Calculated properties

| Formula | System | Functional | Remark | Result |
|---|---|---|---|---|
| hexagonal GaN | arsenic-boron pair (As(N)–B(Ga)), charge +2, C1 symmetry, local vibrational mode: the highest of 8 | PBEsol at r²SCAN's lattice | - | harmonic wavenumber 925 1/cm |
| α-quartz SiO2(10-10) slab with vicinal silanols at 7.6 per nm² | band of the symmetric C-H stretch of CH3 bonded to Si (3 modes per cell) at the reacting site after the step O-H* + SiMe3(NMe2) → O-SiMe3* + HNMe2, simulation cell of 1.3 nm² | HSE06-D3(BJ) | such values missed their lab check in r2SCAN+rVV10; the product may have lower forms | intensity-weighted centroid of the harmonic frequencies 3047 1/cm |